{"compound": "W2GeSi3", "system": "(010) film, about 12 Å thick ({110} on the underlying tetragonal axes), with Pt for the outermost Ge", "method": "r2SCAN+SOC", "DOS within ~0.2 eV of EF [states/eV per atom]": 0.445}
{"compound": "hexagonal Pd2Ge", "system": "(10-10) face, 5.8 Å thick film", "method": "DFT-PBEsol", "remark": "doubtful", "DOS within ~0.2 eV of EF [states/eV per atom]": 0.330}
{"compound": "titanium tin sulfide TiSnS4", "space_group": "#8", "system": "2D slab, 2-layer slab", "method": "PBE+D3(BJ)", "remark": "doubtful", "DOS within ~0.2 eV of EF [states/eV per atom]": 0.134}
{"compound": "LiZnN", "system": "(110) film, about 10 Å thick, with Cu for the outermost Li", "method": "DFT-PBE", "DOS within ~0.2 eV of EF [states/eV per atom]": 0.057}